DFT results

slab model of the tetragonal HfO2 (101) surface (P42/nmc, free-standing, 6 cation layers), indexed on a 3.6 × 3.6 × 5.2 Å cell, 2 H2O adsorbed on each face, 2 Y substituting for Hf and 1 O vacancy per 45 Å² cell, dopants in the central layers by r²SCAN on r²SCAN+rVV10 geometries (remark: not checked against measurements; the doped film is only metastable; sensitive to the arrangement of H; its sign can depend on which middle layer the dopants took) => change in vacuum level difference upon doping (initially higher-E_vac face minus initially lower-E_vac face) 0.89 eV
free-standing ZrO2 slab (parent phase: monoclinic P21/c, orientation: (-111), cation layers: 6), with 2 H2O taken up on each face, doped with 1 Ge for Zr per 44 Å² cell, dopants in the second cation layer by r²SCAN+rVV10 (remark: not checked against measurements; sensitive to the arrangement of H) => change in vacuum-level discontinuity on dopant incorporation (surface near the dopants minus remote surface) 0.01 eV